At the B3LYP level, InScSe3 (P63/mmc) shows a calculated minimum direct band gap of 1.348 eV.
According to BLYP, ScTaPd2Si2 (R3m) has a formation enthalpy of -0.5 eV/atom.
According to DFT (LDA), TiIrO4 (I-4m2) (-1% uniaxial strain along [110]) has a DOS within ~0.2 eV of EF of 0.609 states/eV per atom.
At the DFT-PBE level, ordered ZnSe0.5Te0.5 (Pmmm) shows an atomic volume of 22 Å³/atom.
According to PBE+D3(BJ), ZrVS4 (P-6m2) (-0.5% biaxial strain in the (0001) plane) has a DOS within ~0.2 eV of EF of 0.324 states/eV per atom, a degree of spin polarisation around EF of -51.88 %, a maximum local spin moment of 0.716 μ_B, a ΔE vs. the undeformed cell of 0.580 meV/atom and an average in-plane stress (tensile positive) of -1.002 GPa.
At the DFT-PBE level, MgCdZn2O4 (P3m1) shows a ρ_calc of 5.131 g/cc, an average nearest-neighbor distance of 2.014 Å, a unit-cell edge length a of 3.354 Å, a length of lattice vector c of 11.01 Å and a mean bond length between the O site and its 4 nearest neighbours of 2.062 Å.
According to DFT (LDA), CdI2-type platinum diselenide (+1.5% biaxial strain in the (0001) plane, other dimensions held) has a DOS within ~0.2 eV of EF of 0.256 states/eV per atom and an average band velocity magnitude at EF of 4.719 10⁵ m/s.
According to AM05, HgInAl (F-43m) has a DOS within ~0.2 eV of EF of 0.373 states/eV per atom and an average band velocity magnitude at EF of 10.91 10⁵ m/s.
According to PET-OMat-S (machine-learned potential), Ir3Cu5 (Cmm2) has a K0 of 198 GPa.
According to SevenNet-l3i5 (machine-learned potential), rock-salt indium arsenide (+1.6% biaxial strain in the (111) plane, other dimensions held) has a lowest Γ-point phonon frequency excluding acoustic modes (imaginary reported as negative) of 27.84 cm^-1.
According to DFT-PBEsol, AuInCr4S8 (F-43m) has a net magnetic moment μ of 0.9 Bohr magnetons per atom.
According to DFT-PBEsol, Ru2CoPdSi8 (R-3m) has a formation enthalpy of -0.4 eV/atom.